DFT results

According to transition-state theory on r2SCAN+rVV10 (no better than guessing on published processes), the initial uptake of MoO2Cl2 with no inhibitor on Ru(0001), with a full layer of H in fcc hollows versus amorphous HfO2 with 6.7 OH per nm² (precursor at 10 Pa) (remark: this method missed its lab check on sticking probabilities; first steps on ideal surfaces, not a film's selectivity; one patch of a glass that a learned potential made; the limits are for a further step that takes 1 s or no time; this approach missed its lab check on selectivity; uptake on H-covered Ru may be too low) has a lower limit of log10 of the uptake rate on H-covered Ru over that on HfO2 (250 °C) of -14.4, a lower limit of log10 of the uptake rate on H-covered Ru over that on HfO2 (400 °C) of -14.9, a lower limit of log10 of the uptake rate on H-covered Ru over that on HfO2 (550 °C) of -15.2, a upper limit of log10 of the uptake rate on H-covered Ru over that on HfO2 (250 °C) of -9.6, a upper limit of log10 of the uptake rate on H-covered Ru over that on HfO2 (400 °C) of -8.3 and a upper limit of log10 of the uptake rate on H-covered Ru over that on HfO2 (550 °C) of -7.5.